First-principles data

α-cristobalite SiO$_{2}$(101) with 4.9 Q³ silanols/nm², surface O atom (bonded to Si, and to Mo of the adsorbate; level with the adsorbate-free surface's top heavy atom) beside the adsorbed product of the step O-MoOCl3* + H → O-MoOCl2* + HCl (earlier: MoOCl4 binds at O-H and loses Cl as HCl), coverage = 0.61/nm2
functional: HSE06 ΔSCF on r2SCAN+rVV10 geometries
remark: its lab check passed, but had no case like this; the product may have lower forms
core-level O 1s binding energy (from the vacuum level of the adsorbate-free surface, calibrated to one measured line): 536.99 eV
core-level O 1s binding-energy shift (relative to the substrate's own line): -0.96 eV